Calculated properties

We ran rev-vdW-DF2//r²SCAN+rVV10 on the reaction GaH* + 2 F* → Ga vacancy + GaHF2(g) at a top Ga atom (originally bonded to 5 F) on 5-coordinated surface site of GaF3 (01-12) (2.01 nm² surface cell) (remark: not checked against measurements; a state may be metastable) and found that its energy required for desorption of the etch product is 2.89 eV.
When the reaction Zr(PEt3)* + 4 F* → Zr vacancy + ZrF4(PEt3)(g) at a top Zr atom (originally bonded to 6 F; already out on the surface, 6.4 Å from its lattice site) on ZrO2(-111) (monoclinic, fluorinated surface, 18.0 F/nm²) (after surface restructuring, in a cell of 1.33 nm²) is calculated with HSE06-D3(BJ)//r²SCAN+rVV10 (remark: not checked against measurements; a state may be metastable; the surface has many rebuilt forms, and lower ones may exist; the surface is metastable, as it has a lower form), the energy required for desorption of the etch product is 3.50 eV.
When the reaction CdBr2* → Cd vacancy + CdBr2(g) at a top Cd atom (originally bonded to 7 F) on (111)-oriented CdF2 surface (1.50 nm² surface cell) is calculated with ωB97M-V//r²SCAN+rVV10 (remark: not checked against measurements), the energy required for desorption of the etch product is 4.44 eV.
When the reaction Zr(CH3COO)4* → Zr(CH3COO)4(g) at the added Zr atom (originally bonded to 6 F) on β-ZrF4(100) with one added ZrF4 unit (1.54 nm² cell) is calculated with RPBE//r²SCAN+rVV10 (remark: not checked against measurements; a state may be metastable), the energy required for desorption of the etch product is -0.18 eV.
When the reaction Al(CO)2* + 3 F* → Al vacancy + AlF3(CO)2(g) at a top Al atom (originally bonded to 5 F) on α-AlF3(11-20) surface (1.39 nm² surface cell) is calculated with HSE06-D3(BJ)//r²SCAN+rVV10 (remark: not checked against measurements; a state may be metastable), the energy required for desorption of the etch product is 3.41 eV.
When the reaction Mg(SMe2)* + 2 Cl* → Mg vacancy + MgCl2(SMe2)(g) at a top Mg atom (originally bonded to 5 Cl) on (10-14)-oriented MgCl2 surface (1.56 nm² surface cell) is calculated with ωB97M-V//r²SCAN+rVV10 (remark: not checked against measurements), the energy required for desorption of the etch product is 3.36 eV.
When the reaction Mn(SMe2)* + 2 Cl* → Mn vacancy + MnCl2(SMe2)(g) at a top Mn atom (originally bonded to 5 Cl) on (10-14)-oriented MnCl2 surface (1.58 nm² surface cell) is calculated with RPBE//r²SCAN+rVV10 (remark: not checked against measurements), the energy required for desorption of the etch product is 0.77 eV.
When the reaction ScBr* + 2 F* → Sc vacancy + ScF2Br(g) at a top Sc atom (originally bonded to 6 F) on hexacoordinate site on the (100) face of ScF3 (1.62 nm² surface cell) is calculated with rev-vdW-DF2//r²SCAN+rVV10 (remark: not checked against measurements; includes a rearrangement of the surface; the vacancy's form may be peculiar to r2SCAN+rVV10), the energy required for desorption of the etch product is 4.40 eV.
We ran r²SCAN+rVV10 on the reaction Ga(dmae)3* → Ga vacancy + Ga(dmae)3(g) (dmae = 2-dimethylaminoethoxide) at a top Ga atom (originally bonded to 3 F and 2 O) on fluorinated β-Ga2O3(010), with 11.6 F per nm² (1.37 nm² cell) (remark: not checked against measurements; a state may be metastable; crowded by its periodic images; the surface is metastable, as it has a lower form) and found that its energy required for desorption of the etch product is 6.83 eV.
We ran RPBE//r²SCAN+rVV10 on the reaction Mg(CF3COO)2* → Mg vacancy + Mg(CF3COO)2(g) at a top Mg atom (originally bonded to 5 F) on (110)-oriented MgF2 surface (1.58 nm² surface cell) (remark: not checked against measurements; a state may be metastable) and found that its energy required for desorption of the etch product is 2.99 eV.
When the reaction Ca(HCOO)* + F* → Ca vacancy + CaF(HCOO)(g) at a top Ca atom (originally bonded to 7 F) on (111)-oriented CaF2 surface (1.52 nm² surface cell) is calculated with r²SCAN+rVV10 (remark: not checked against measurements), the energy required for desorption of the etch product is 5.98 eV.
We ran ωB97M-V//r²SCAN+rVV10 on the reaction Zn(OH)2* → Zn vacancy + Zn(OH)2(g) at a top Zn atom (originally bonded to 4 Cl) on δ-ZnCl2(100) (1.82 nm² cell) (remark: not checked against measurements; a state may be metastable) and found that its energy required for desorption of the etch product is 3.62 eV.
We ran RPBE//r²SCAN+rVV10 on the reaction Co(hfac)* + Cl* → CoCl(hfac)(g) at the added Co atom (originally bonded to 4 Cl) on CoCl2(10-14) surface with one added formula unit of CoCl2 (1.49 nm² surface cell) (remark: not checked against measurements; its electronic state is in doubt) and found that its energy required for desorption of the etch product is 0.03 eV.
We ran rev-vdW-DF2//r²SCAN+rVV10 on the reaction Cu(CF3COO)2* → Cu vacancy + Cu(CF3COO)2(g) at a top Cu atom (originally bonded to 4 Cl) on (001)-oriented CuCl2 surface (1.67 nm² surface cell) (remark: not checked against measurements; a lower magnetic state may exist; its electronic state is in doubt) and found that its energy required for desorption of the etch product is 1.96 eV.
When the reaction Hf(py)* + 4 F* → Hf vacancy + HfF4(py)(g) (py = pyridine) at a top Hf atom (originally bonded to 6 F) on glassy HfOF2 (1.39 nm² surface cell) is calculated with RPBE//r²SCAN+rVV10 (remark: not checked against measurements; a state may be metastable; one site of one small amorphous model), the energy required for desorption of the etch product is 0.48 eV.
We ran rev-vdW-DF2//r²SCAN+rVV10 on the reaction HfH4* → Hf vacancy + HfH4(g) at a top Hf atom (originally bonded to 6 F) on amorphous HfF4 (1.39 nm² cell) (remark: not checked against measurements; includes a rearrangement of the surface; one site of one small amorphous model) and found that its energy required for desorption of the etch product is 3.77 eV.
When the reaction Ag(C2H5)* → Ag vacancy + Ag(C2H5)(g) at a top Ag atom (originally bonded to 4 Cl) on (100)-oriented AgCl surface (1.81 nm² surface cell) is calculated with rev-vdW-DF2//r²SCAN+rVV10 (remark: not checked against measurements; a state may be metastable; the whole slab distorted, so it may not be the real surface), the energy required for desorption of the etch product is 2.04 eV.
We ran ωB97M-V//r²SCAN+rVV10 on the reaction Hf(dmae)3* + F* → Hf vacancy + HfF(dmae)3(g) (dmae = 2-dimethylaminoethoxide) at a top Hf atom (originally bonded to 6 F) on (100)-oriented HfF4 surface (1.52 nm² surface cell) (remark: not checked against measurements; a state may be metastable) and found that its energy required for desorption of the etch product is 4.64 eV.
When the reaction Ni(Me2amd)* + Cl* → NiCl(Me2amd)(g) (Me2amd = N,N'-dimethylacetamidinate) at the added Ni atom (originally bonded to 4 Cl) on NiCl2(10-14) with one added NiCl2 unit (1.44 nm² cell) is calculated with RPBE//r²SCAN+rVV10 (remark: not checked against measurements), the energy required for desorption of the etch product is 0.34 eV.
When the reaction PbH* + F* → Pb vacancy + PbHF(g) at a top Pb atom (originally bonded to 7 F) on β-PbF2(111) surface (1.35 nm² surface cell) is calculated with r²SCAN+rVV10 (remark: not checked against measurements; may include a rearrangement of the surface; the vacancy's form may be peculiar to r2SCAN+rVV10), the energy required for desorption of the etch product is 2.41 eV.
When the reaction Li(SCH3)* → Li vacancy + Li(SCH3)(g) at a top Li atom (originally bonded to 5 F) on (100)-oriented LiF surface (1.18 nm² surface cell) is calculated with rev-vdW-DF2//r²SCAN+rVV10 (remark: not checked against measurements), the energy required for desorption of the etch product is 3.07 eV.
When the reaction TiH2* + 2 F* → Ti vacancy + TiH2F2(g) at a top Ti atom (originally bonded to 4 O and 2 F) on fluorinated anatase TiO2(101) surface bearing 10.3 F per nm² (1.16 nm² surface cell) is calculated with r²SCAN+rVV10 (remark: not checked against measurements; a state may be metastable), the energy required for desorption of the etch product is 4.32 eV.
We ran RPBE//r²SCAN+rVV10 on the reaction In(NMe3)2* + 3 F* → In vacancy + InF3(NMe3)2(g) at a top In atom (originally bonded to 6 F) on (01-12)-oriented InF3 surface (1.17 nm² surface cell) (remark: not checked against measurements; a state may be metastable) and found that its energy required for desorption of the etch product is 0.65 eV.
When the reaction Cr(NMe2)2* + F* → Cr vacancy + CrF(NMe2)2(g) at a top Cr atom (originally bonded to 5 F) on 5-coordinated surface site of CrF3 (01-12) (1.27 nm² surface cell) is calculated with HSE06-D3(BJ)//r²SCAN+rVV10 (remark: not checked against measurements; a state may be metastable; another spin state is close in energy; includes a rearrangement of the surface), the energy required for desorption of the etch product is 4.85 eV.
We ran r²SCAN+rVV10 on the reaction Zn(hfac)2* → Zn vacancy + Zn(hfac)2(g) at a top Zn atom (originally bonded to 5 F) on (101)-oriented ZnF2 surface (1.32 nm² surface cell) (remark: not checked against measurements; a state may be metastable; a structure isn't fully relaxed) and found that its energy required for desorption of the etch product is 3.46 eV.
We ran r²SCAN+rVV10 on the reaction Y(hfac)* + 2 F* → YF2(hfac)(g) at the added Y atom (originally bonded to 6 F) on YF3(010) with one added YF3 unit (1.66 nm² cell) (remark: not checked against measurements) and found that its energy required for desorption of the etch product is 3.26 eV.
When the reaction LaCl3(py)* + 3 H* (on O) → La vacancy holding 3 H + LaCl3(py)(g) (py = pyridine) at a top La atom (originally bonded to 6 O) on bare h-La2O3(0001) slab (1.20 nm² surface cell) is calculated with ωB97M-V//r²SCAN+rVV10 (remark: not checked against measurements; a state may be metastable), the energy required for desorption of the etch product is 4.71 eV.
We ran ωB97M-V//r²SCAN+rVV10 on the reaction La(NH2)* + 2 F* → La vacancy + LaF2(NH2)(g) at a top La atom (originally bonded to 9 F) on (0001)-oriented LaF3 surface (1.33 nm² surface cell) (remark: not checked against measurements) and found that its energy required for desorption of the etch product is 6.52 eV.
We ran ωB97M-V//r²SCAN+rVV10 on the reaction Sr(PEt3)* + 2 F* → Sr vacancy + SrF2(PEt3)(g) at a top Sr atom (originally bonded to 7 F) on (111)-oriented SrF2 surface (1.29 nm² surface cell) (remark: not checked against measurements) and found that its energy required for desorption of the etch product is 6.81 eV.
We ran rev-vdW-DF2//r²SCAN+rVV10 on the reaction Hf(acnac)3* + Cl* → Hf vacancy + HfCl(acnac)3(g) (acnac = 4-iminopent-2-en-2-olate) at a top Hf atom (originally bonded to 4 O and 3 Cl) on chlorinated (-111)-oriented slab of monoclinic HfO2 with 9.2 × 10¹⁴ chlorine atoms per cm² (1.31 nm² surface cell) (remark: not checked against measurements; includes the strain of a crowded layer; may include a rearrangement of the surface) and found that its energy required for desorption of the etch product is 1.77 eV.
We ran rev-vdW-DF2//r²SCAN+rVV10 on the reaction Sn(NH2)2* + 2 F* → Sn vacancy + SnF2(NH2)2(g) at a top Sn atom (originally bonded to 5 O and 1 F) on fluorinated rutile SnO2(110) (9.3 F/nm²) (1.29 nm² surface cell) (remark: not checked against measurements; a state may be metastable; sensitive to the slab's thickness) and found that its energy required for desorption of the etch product is 3.00 eV.